Calculated properties

- wurtzite InN in P6₃mc: PET-OMat-S+D3(BJ) (machine-learned potential) energy of formation -0.05 eV/atom; vs observed: formation enthalpy -4.1 kcal/mol (298.15 K)
- indium gallium nitride (InGaN₂) in R3m, (0001) biaxial strain, ε = -3.6%: PET-MAD-S 1.6 (machine-learned potential) volume 12.7 Å³/atom
- Au-In compound AuIn₄ in Ccce: PET-OMAD-S (machine-learned potential) bulk modulus 55 GPa
- barium aluminum hafnium oxide (BaAl₂HfO₆) in I4̄2m: DFT-PBEsol hole mass (harmonic mean over directions) 0.959 m_e
- Ni-Ag-In compound Ni₃Ag₃In₂ in Pm: DFT-r2SCAN density of states within about 0.2 eV of the Fermi level 0.493 states/eV per atom
- potassium lanthanum tin oxide (KLaSn₂O₆) in P4/mmm: HSE06@PBE calculated band gap 3.18 eV
- AgCuAs₂Te₂ in Pmn2₁: PBE+D3(BJ) (remark: doubtful: it includes the strain energy of another functional's geometry) energy of formation 0.09 eV/atom
- platinum palladium nickel silicide (PtPd₂NiSi₄) in P4mm, (001) biaxial strain, ε = -3.6%: MACE-MPA-0 (machine-learned potential) energy relative to the unstrained cell 30.36 meV/atom, mean in-plane stress, positive in tension -10.01 GPa
- CdSnO2 in P4mm: vdW-DF-cx (remark: doubtful: it relaxed to a cell whose proportions differ from the given one's by over 8%) energy of formation -1.17 eV/atom
- Ge₅Si in P3m1: GFN1-xTB (tight binding) lowest optical phonon at the zone centre (negative if imaginary) 48.44 cm⁻¹
- TaReSe3Te in P3m1, at 3 GPa: PBE+D3(BJ) change in volume -5.752 %
- 1T-SnSe2 in P-3m1, -3% uniaxial strain along [1-100]: HSE06@PBE calculated smallest direct gap 1.747 eV; vs observed: unstrained SnSe2 (CdI2 type, P-3m1): smallest direct gap 1.97 eV (single crystal, 77 K, allowed direct transitions, optical absorption edge)
- Pt-Au compound PtAu in Pm3̄m: DFT-PBE volume 16.7 Å³/atom
- Sn₄SiGe₅ in Imm2: PET-OMAD-S (machine-learned potential) volume 27.0 Å³/atom
- 1T-HfSe₂, shear strain of +3.6% between the [112̄0] and [0001] directions: PBE+D3(BJ) (remark: doubtful: the gap is so narrow that the bands may be inverted) hole mass (harmonic mean over directions) 0.304 m_e
- potassium niobium chloride (KNbCl₆) in F4̄3m, (001) biaxial strain, ε = +1.6%: GLLB-SC calculated smallest direct gap 3.681 eV
- CdZnTe2 in P-4m2: GW (G0W0@PBE) calculated smallest direct gap 1.387 eV
- nickel titanium oxide (NiTiO₃) in R3c: mBJ largest spin moment on one atom 1.756 μB; vs observed: NiTiO3 (trigonal, R-3): ordered moment 2.2 μB (for Ni, 4.2 K)
- indium scandium nitride (In₃ScN₄) in Pm: PET-OMat-S (machine-learned potential) volume 15.7 Å³/atom
- Li₂NbPO₆ in R3: HSE06@PBE calculated smallest direct gap 5.228 eV
- cobalt nickel silicide (Co₃NiSi₈) in Pm3̄m, -1% uniaxial strain parallel to [110]: DFT-PBEsol calculated band gap 0.00 eV
- In2TeS in P21/m: DFT-PBEsol (remark: doubtful: it includes the strain energy of another functional's geometry) energy relative to the Fmmm order -15.56 meV/atom
- Ni9Sn2Sb in I4/mmm, +3% uniaxial strain along [100]: DFT-r2SCAN (remark: doubtful: the average over energy may be far from the value at the Fermi level itself, and can even change the other way) density of states within about 0.4 eV of the Fermi level 0.784 states/eV per atom
- HfNb₂CN₂ in P3m1: PET-OMat-S (machine-learned potential) elastic constant C44 171.8 GPa, Poisson's ratio (Hill average) 0.288, longitudinal speed of sound in a polycrystal 6.719 km/s, transverse speed of sound in a polycrystal 3.666 km/s, elastic Debye temperature 539.9 K